Computed values

formula & space group & case & functional & remark & result \\
\hline
Mo2C & Pbcn & In on Mo's site & r2SCAN & - & QTAIM atomic charge q(In) 0.75 e; magnetic moment on the In atom 0 μB; relaxation volume 4.8 Å³; shortest In-C interatomic distance 2.28 angstrom; shortest In-Mo interatomic distance 2.82 angstrom \\
amorphous SiO2 slab with 4.1 Si-bound CH3 groups per nm² of surface & - & etch step (*O)2Si(CH3)2 + HF(g) + NH3(g) → (*O)SiF(CH3)2 + *OH + NH3(g) (HF breaking the Si-O back bond, with NH3 as the proton's relay), 1.45 nm² slab cell, reaction at the Si with starting bonds of 1.64 and 1.65 Å to O and 1.84 and 1.85 Å to C, of which the 1.64 Å one is cleaved & transition-state theory on r2SCAN+rVV10 & this method missed its lab check on barriers; may include the release of crowding strain; one patch of a glass that a learned potential made; one site of one small amorphous model & log10 of the rate constant in s⁻¹ for passage from the adsorbed state through the TS at 25 °C -3.6; log10 of the rate constant in s⁻¹ for passage from the adsorbed state through the TS at 250 °C 2.6; log10 of the rate constant in s⁻¹ for passage from the adsorbed state through the TS at 600 °C 5.8 \\
monoclinic HfO2 & - & S replacing O complexed with Si replacing Hf, charge -1, spin 1/2, on the O site with 4 Hf at a mean 2.20 Å, about C1 symmetry, nucleus: O with 3 Hf at 2.04 to 2.18 Å, 4.84 Å from the atom with the most spin & HSE06 & this charge is never the stable one & ¹⁷O A-tensor eigenvalue of smallest magnitude -7.80 MHz; ¹⁷O A-tensor eigenvalue of intermediate magnitude -8.04 MHz; largest-magnitude principal value of the ¹⁷O hyperfine tensor -15.7 MHz; core-polarization contribution to the ¹⁷O isotropic hyperfine coupling constant 1.88 MHz \\
Rh & Fm-3m, #225 & surface step with line direction [1-10] on the (110) plane, not reconstructed, height of one monolayer & PBEsol & the same calculation in r2SCAN+rVV10 missed its lab check; not converged with the slab's thickness or the k-mesh & isolated-step energy per unit length (extrapolated from terrace widths of 5.7 to 13.2 Å) -0.7 meV/Å \\
a-InGaO (In:Ga = 1:2) & - & O atom (neighbours Ga at 1.88 Å (which has 4 O), Ga at 1.93 Å (4 O), In at 2.12 Å (6 O); 2.1 Å from the defect) at an O vacancy (charge +2; the missing O was bonded to 3 In and 1 Ga; nearest metals Ga at 2.3 Å, In at 2.3 Å, In at 2.4 Å, In at 2.7 Å and Ga at 2.9 Å) & r2SCAN with half a core hole & such values missed their lab check; a learned potential made the glass & E_onset(with defect) − E_onset(without defect) for the same atom's O K-edge absorption -0.40 eV; O K-edge absorption centroid shift relative to the same atom without the defect -0.43 eV \\
bare RuO2(110) facet & - & reaction WF6 → WF5* + F* (dissociative adsorption), slab model with a 1.18 nm² lateral cell & r2SCAN+rVV10 & r2SCAN+rVV10's magnetism here may be an artefact & transition-state interatomic distance of the W–F bond broken in the reaction 2.55 angstrom; lower bound on the imaginary frequency of the transition state 52 cm^-1 \\
NiSi2 & Fm-3m & added Rh atom, having taken the site of one Ni, which it pushed off & r2SCAN & - & QTAIM atomic charge q(Rh) -1.51 e; magnetic moment on the Rh atom 0 μB; relaxation volume 11.3 Å³; shortest Rh-Si interatomic distance 2.41 angstrom; shortest Rh-Ni interatomic distance 2.77 angstrom \\
vacant O site near the boundary between Al2SiO5 and GaN(0001) & - & 3.0 Å into the amorphous Al2SiO5 from interface 1, the Ga face, (0001), of GaN against Al2SiO5, total charge 0, reaction: the O vacancy + H2 → 2 H on its cations & r2SCAN + harmonic transition-state theory & one path at one site in one model; may include a change elsewhere in the stack; only H's modes are counted; no tunnelling; not checked against measurements & deuterium kinetic isotope effect (kH/kD) on the forward rate constant at 125 °C 1.8; deuterium kinetic isotope effect (kH/kD) on the forward rate constant at 400 °C 1.9; KIE (kH/kD) of the reverse reaction at 125 °C 1.8; KIE (kH/kD) of the reverse reaction at 400 °C 1.6 \\